Simulation summary

In-Zn-O in the amorphous phase (In:Zn at. ratio 2:1), 48 In atoms, defect-free, melt-quenched sample 5; r2SCAN (remark: not checked against measurements; a learned potential made the glass); average initial-state In 1s binding energy shift of the 21 atoms coordinated by 5 O, relative to the average over all In atoms 0.10 eV; average initial-state In 1s binding energy shift of the 26 atoms coordinated by 6 O, relative to the average over all In atoms -0.10 eV